Computed values

formula, symmetry, system, measured, functional, result
antifluorite K2O, Fm-3m, -, -, r2SCAN, elastic shear modulus 15 GPa; Young's modulus E 39 GPa
SrAl2O4 (strontium monoaluminate), "P2_1/m, #11", -, -, r2SCAN, density 4.40 g/cm3; decomposition energy ΔE_d (compound minus competing phases) 53 meV per atom; cohesive energy per atom 6.17 eV atom⁻¹
Nb (columbium), -, (310) face, "Nb (Im-3m): mean surface energy 2.1 J/m² (high temperature, printed temperature unit doubtful)", r2SCAN, surface energy γ 2.42 J/m^2
Bi2CuSe3Cl, "P2_1/m, #11", -, -, r²SCAN+rVV10, "κ_lat along the a axis at 300 K from the phonon Boltzmann equation in r2SCAN 0.45 W/mK; κ_ph(300 K) parallel to b from the Peierls–Boltzmann equation at the r²SCAN level 1.19 W/mK; κ_L,c(300 K) from DFT (r2SCAN) + phonon BTE 0.57 W/mK; phonon MFP at 50% of cumulative κ_L at 300 K from the Boltzmann transport equation with r2SCAN 14.2 nm; Tr(κ_L)/3 of the isotopically pure material at 300 K (BTE, r2SCAN functional) 0.74 W/mK; four-phonon contribution to the total scattering rate of heat-carrying phonons at 300 K (BTE, r2SCAN) 15.1 %"
Gd3YO6(11-23), "R-3, #148", -, -, r2SCAN, surface energy γ 1.29 J/m^2
LiLa2MoO6, "P2_1/c, #14", -, -, r²SCAN+U, density 6.27 g/cm3; decomposition energy ΔE_d (compound minus competing phases) -1 meV per atom
SrAg2GeSe4, I222, (010) surface, -, r²SCAN+rVV10, surface energy γ 0.39 J/m^2
Magnéli phase V5O9, P-1, (10-1) surface, -, r2SCAN, surface energy γ 1.11 J/m^2
β-dimagnesium silicide, -, -, -, "Meep, on r²SCAN+rVV10 with the gap of HSE06", flat-lens zone efficiency η under 532 nm illumination 46.6 %
GaO (gallium(II) oxide), "Imm2, #44", -, -, HSE06, theoretical direct band gap 2.84 eV
ZrGe2 (zirconium digermanide), "Cmcm, #63", -, -, "r²SCAN, from the optical spectrum", free-carrier plasma energy 3.52 eV
SrSeO4 (strontium selenate), "I4_1/a, #88", -, -, r2SCAN, magnetic moment 0.00 μB per atom
BiInSe3, "P2_1/m, #11", -, -, r²SCAN+rVV10, density 6.68 g/cm3; decomposition energy ΔE_d (compound minus competing phases) 3 meV per atom; cohesive energy per atom 3.21 eV atom⁻¹
PrAsO4, I41/a, -, -, r2SCAN, atomic volume 13.0 Å³/atom
CaAg2S2, "P-3m1, #164", -, -, HSE06, theoretical VBM–CBM gap 1.89 eV
Hf11Ga10, "I4/mmm, #139", -, -, r2SCAN, density 11.36 g/cm3; decomposition energy ΔE_d (compound minus competing phases) 22 meV per atom; cohesive energy per atom 5.25 eV atom⁻¹; density of states at the Fermi energy 0.46 per eV per atom
Cu5As, "Cmmm, #65", -, -, r²SCAN+rVV10, bulk modulus K 151 GPa
InZr4S8, "R-3m, #166", -, -, r2SCAN, energy width ΔE of the transparent range above the lowest plasmon resonance 0.99 eV; energy width of the hyperbolic regime 0.48 eV; CIELAB chroma 10; L* 61; a* 0.00; CIELAB yellow-blue coordinate b* -10
Tb2Al(112), "Pnma, #62", -, -, r2SCAN, work function φ 3.28 eV
ordered BeTe0.75Se0.25(110), "P-43m, #215", -, -, r²SCAN+rVV10, surface energy γ 0.58 J/m^2
Sr3MgGeN4, "Pnna, #52", -, -, HSE06, theoretical direct band gap 2.58 eV
hexagonal niobium disilicide, -, -, density 5.66 g/cm³ (C40), r2SCAN, density 5.67 g/cm3; decomposition energy ΔE_d (compound minus competing phases) -125 meV per atom; cohesive energy per atom 5.78 eV atom⁻¹; density of states at the Fermi energy 0.34 per eV per atom
TaNi2Rh, "Amm2, #38", -, -, r²SCAN+rVV10, magnetic moment 0.00 μB per atom
GaCl2 (digallium tetrachloride), "Pnna, #52", -, -, HSE06, magnetic moment 0.00 μB per atom